Calculated properties

crystal & method & remark & result \\
\hline
the reaction HCOOH* + Cl* → HCOO* + HCl* on Mo(110) & harmonic transition-state theory on r²SCAN+rVV10//rev-vdW-DF2 & the same calculation in rev-vdW-DF2 missed its lab check on barriers & base-10 logarithm of the per-site forward rate constant in s⁻¹ at 200 °C and unit coverages -1.4; base-10 logarithm of the per-site forward rate constant in s⁻¹ at 300 °C and unit coverages 1.2; base-10 logarithm of the per-site forward rate constant in s⁻¹ at 400 °C and unit coverages 3.0; log10 of the reverse rate constant in s⁻¹ at 300 °C, per site at unit coverages 11.3 \\
surface reaction cyclo[CCHCHCHCH](a) → CHCHCHCCH(a) on the Ru(10$\bar{1}$1) facet & harmonic transition-state theory on rev-vdW-DF2 & this method missed its lab check on barriers & lg(k$_{fwd}$/s⁻¹) at 200 °C 8.4; lg(k$_{fwd}$/s⁻¹) at 300 °C 9.2; lg(k$_{fwd}$/s⁻¹) at 400 °C 9.8; log10 of the reverse rate coefficient in s⁻¹ at 300 °C 4.5 \\